Simulation summary

We ran optB88-vdW on TiRuRhAl (F4̄3m) and found that its DOS within ~0.2 eV of EF is 0.065 states/eV per atom.
When Sr₆RhSb₂ (P6̄2m) is calculated with HSE03, the DOS within ~0.2 eV of EF is 0.715 states/eV per atom.
We ran DFT (PBEsol) on a (110)-oriented surface of Pt₃Ni₅ (P4/mmm) (5.6-Å-thick slab) and found that its DOS within ~0.2 eV of EF is 1.763 states/eV per atom, its spin polarisation of the electronic states near the Fermi level is -49.19 % and its largest local spin magnetic moment μ_spin is 0.816 Bohr magnetons.
We ran r²SCAN+SOC on Nb₅Pd₂ (I4/mmm) and found that its DOS within ~0.2 eV of EF is 0.865 states/eV per atom.